First-principles data

[PBEsol] EuPt4In (F-43m), Y substituting for Eu, 1 in 4: N(E) within ~0.4 eV of EF = 1.214 states/eV per atom, near-EF spin polarization = 65.78 %, cell spin magnetic moment = 19.76 μ_B, largest atomic spin magnetic moment = 6.609 μ_B